compound & symmetry & system & method & remark & result \\
\hline
Li₃AuRe₄O₈F₁₆ & Pmm2 & - & hybrid DFT (HSE06) & - & calculated E_g (with SOC) 1.48 eV \\
Li₃AgRe₄O₈F₁₆ & Pmm2 & - & hybrid DFT (HSE06) & - & calculated E_g (with SOC) 2.00 eV \\
TlCu₄Ga₃Cl₁₆ & Cc & - & hybrid DFT (HSE06) & - & calculated E_g (with SOC) 1.86 eV \\
LiCu2I3 & Imm2 & gap: HSE06, wavelength: 589, thickness: 500 & HSE06, changed by as much as spin-orbit coupling changes PBE's & - & calculated E_g (with SOC) 3.19 eV \\
Er4ReHO3(C2O4)2(HPO3)3·8H2O & P1 & - & hybrid DFT (HSE06) & 4f levels left out & calculated E_g (with SOC) 2.43 eV \\
TlCd₈Rh₁₅O₃₂ & R3̄m & - & hybrid DFT (HSE06) & - & calculated E_g (with SOC) 2.23 eV \\
Tl(BF₄)F₂ & P2₁ & gap: HSE06, wavelength: 589, thickness: 500 & HSE06 (with r²SCAN's spin-orbit coupling added) & - & calculated E_g (with SOC) 3.80 eV; calculated difference between the minimum direct and fundamental band gaps including spin–orbit coupling 0.00 eV \\
PbGe₁₃O₂₈ & Cmmm & - & hybrid DFT (HSE06) & - & calculated E_g (with SOC) 3.03 eV \\